{"formula": "Ir3Si", "sg": "I4/mcm", "case": "(101)-oriented surface, 4.4 Å thick layer", "xc": "HSE06", "work function [eV]": 5.13}
{"formula": "InBiS2", "case": "(100) film, about 12 Å thick (on the ordered crystal's own axes), with Se for the outermost S", "xc": "HISS+SOC", "remark": "doubtful", "work function [eV]": 4.85}
{"formula": "Hf4InC2Sb", "sg": "P-6m2", "case": "(11-20)-oriented surface, 6.7 Å thick layer", "xc": "HSEsol", "work function [eV]": 3.68}
{"formula": "CaPdAuAg", "sg": "I-4m2", "case": "(100) surface, 4.2 Å film", "xc": "optB88-vdW", "work function [eV]": 3.30}
{"formula": "Mg2YAg", "case": "film, in (110) orientation,, ~7 Å thick", "xc": "r2SCAN", "work function [eV]": 3.64}
{"formula": "SrMgZn", "sg": "P4/nmm", "case": "(001)-oriented surface, 8.0 Å thick layer", "xc": "N12", "work function [eV]": 2.06}
{"formula": "Hf2ZrC2N", "sg": "P3m1", "case": "(11-20)-oriented surface, 6.5 Å thick layer", "xc": "r2SCAN", "work function [eV]": 3.12}
{"formula": "ZrSn2S2Se4", "case": "As(Se) (site 4 of 4) in a sheet, substitution level 1/12", "xc": "MS2", "remark": "doubtful", "work function [eV]": 6.17}